Computed values

TiSe2 (space group P63mc) / r2SCAN+D3(BJ) / lattice constant a 3.536 Å / c-axis length 12.29 Å / mass per unit volume 5.133 g/cc / average distance from each atom to its closest neighbor 2.546 Å / minimum first-shell distance around Se 2.544 Å / largest Se–ligand distance in the first coordination shell 2.550 Å [experimental value: TiSe2 (hexagonal, P-3m1): density 5.26 g/cm³]